Simulation summary

Rb2PtI6 (space group Fm-3m) | PBEsol (remark: doubtful: the gap is so narrow that the bands may be inverted) | m_e*: 0.29 m_e
ordered MoS1.5Se0.5 (space group No. 11) | MACE-MPA-0+D3(BJ) (machine-learned potential) | total-energy difference E − E(ordered Pmm2): 1.914 meV/atom
CuO (space group P42/mmc), +1.5% uniaxial strain along [001], other dimensions held | PBE | density of states within about 0.2 eV of the Fermi energy: 0.574 states/eV per atom | Fermi velocity averaged over the Fermi surface: 2.868 10⁵ m/s | energy relative to the unstrained structure: 2.330 meV/atom | uniaxial tensile stress (negative in compression): 4.765 GPa
MoReSe4 (space group No. 187), at 1.5 GPa | rev-vdW-DF2 | volume per atom: 19.6 A^3/atom